[rev-vdW-DF2] hydrogen interstitial in the subsurface region of PtSi(011) (Si-terminated), in the b < a < c setting, the most weakly bound of 8 H adatoms per cell (10.1 nm⁻²), in its most stable site 2.37 to 4.73 Å beneath the surface, the others remaining adsorbed (remark: this method missed its lab check on pure metals; reference state: metastable, as a structure with two adatoms bonded lies lower): ΔE vs. H(ads) = 1.28 eV